Computed values

[hybrid DFT (HSE06)] RbHg2ScTe4 (space group I222), +1.5% shear strain between [010] and [100]: mean electron mass = 0.52 m_e
[rev-vdW-DF2] montroydite (mercury monoxide), -0.8% (010) biaxial strain: mean electron mass = 0.96 m_e
[TASK] ScAl2CNO (space group R-3m): mean electron mass = 0.70 m_e
[GLLB-SC] Se2S (space group P21, No. 4), -2.4% (001) biaxial strain (remark: doubtful): mean electron mass = 0.62 m_e
[r²SCAN+D3(BJ)] LiCaCl3 (space group Cmc21, No. 36): mean electron mass = 1.21 m_e
[HSE06+D3] AlGaS2Se (space group Cmc21, No. 36), +0.8% (010) biaxial strain: mean electron mass = 0.42 m_e
[hybrid DFT (HSE06)] CdInGaGeN4 (space group I-4), -1% uniaxial strain along [100]: mean electron mass = 0.15 m_e
[r²SCAN+D3(BJ)] C4H6 (space group C2/m, No. 12), ε_biax = -2.25% in the (001) plane, all other strains zero (remark: doubtful): mean electron mass = 0.65 m_e
[DFT (r2SCAN)] C14H8O2 (space group P21/c), at 1.5 GPa: mean electron mass = 2.48 m_e
[GLLB-SC] Ag2ZnSiS4 (space group Pc), at 6 GPa: mean electron mass = 0.24 m_e
[rVV10] C8H12N4 (space group P-1), +1.2% uniaxial strain along [001] (remark: doubtful): mean electron mass = 3.68 m_e
[DFT (r2SCAN)] Ti3Si4C7 (space group R3m, No. 160) (remark: doubtful): mean electron mass = 0.80 m_e
[DFT (r2SCAN)] NaYbSe2 (space group P63/mmc, No. 194): mean electron mass = 0.51 m_e
[DFT-PBEsol] Rb4O8ICl3 (space group Imm2, No. 44), uniaxially strained by +2% along [010] (remark: doubtful): mean electron mass = 0.81 m_e
[hybrid DFT (HSE06)] TlGeBiI6 (space group P312, No. 149), with the lattice vectors of CsGeBiI6: mean electron mass = 0.38 m_e
[DFT (r2SCAN)] WTeO6 (space group Cmmm, No. 65), +0.8% (100) biaxial strain: mean electron mass = 0.37 m_e
[GLLB-SC] diindium trisulfide (space group R-3c, No. 167), uniaxial strain ∥ [0001]: +1.5%, transverse dimensions constant: mean electron mass = 0.11 m_e
[DFT-PBEsol] CsRbK2Sr4Bi4 (space group I4mm, No. 107), ε_biax = +1.6% in the (001) plane, all other strains zero: mean electron mass = 0.15 m_e
[TPSS] ordered Sn0.5Ge0.5O2 (space group Cmmm, No. 65), +1.2% (100) biaxial strain: mean electron mass = 0.17 m_e
[DFT (r2SCAN)] KRb3Li4Te4 (space group P-1): mean electron mass = 0.26 m_e
[DFT (LDA)] carbonyl sulphide (space group R3m, No. 160), ε_biax = +2% in the (10-10) plane, all other strains zero: mean electron mass = 1.32 m_e
[r²SCAN+rVV10] silicon monotelluride (space group Cmc21, No. 36), uniaxial strain ∥ [001]: +1.5%, transverse dimensions constant: mean electron mass = 0.23 m_e
[DFT (LDA)] C26H18N4Ni (space group Cmc21, No. 36), under 6 GPa: mean electron mass = 1.82 m_e
[HLE17] Rb4KNaBi2 (space group P-6m2): mean electron mass = 0.14 m_e